## Cl12Cs4HfTi (space group R-3m, #166)
PBE results
remark: doubtful
effective mass of electrons: 6.41 m₀

## alpha-LiAlO2 (space group R-3m), +0.75% biaxial strain in the (0001) plane
PBEsol results
effective mass of electrons: 0.51 m₀